Computed values

crystal	space group	case	functional	distance from Mn to O (the 4 nearest O) [Å]	stretching force constant between Mn and O (the 4 nearest O) [eV/Å²]	distance from Mn to O (the 5th to 6th nearest O) [Å]	stretching force constant between Mn and O (the 5th to 6th nearest O) [eV/Å²]
rutile SnO2	P42/mnm	Mn on Sn's site, neutral, 3 unpaired electrons	r2SCAN	1.94	4.3	1.96	2.9